Calculated properties

| Formula | Symmetry | Case | Theory | Remark | Quadrupolar coupling constant χ of oxygen-17 [MHz] | net spin within the atom's Voronoi cell [electrons] |
|---|---|---|---|---|---|---|
| monoclinic HfO2 | P21/c | Ba on Hf's site next to Zr on Hf's site, charge -1, spin 1/2, about C1 symmetry, nucleus: O with 3 Hf at 2.05 to 2.12 Å, 2.66 Å from the atom with the most spin | r²SCAN on HSE06 geometries | this charge is never the stable one | -0.54 | 0.028 |